Calculated properties

Compound & Symmetry & Method & Hole mass (harmonic mean over directions) [m_e] \\
\hline
P$_2$S & P2$_1$/m & BEEF-vdW & 0.391 \\